We ran SG4 on La2Rh4ZnIn5 (Cmmm) (remark: doubtful: it includes the strain energy of another functional's geometry) and found that its enthalpy of mixing ΔH_mix from the P6/mmm end members LaRh2Zn3 and LaRh2In3 is 5.201 meV/atom.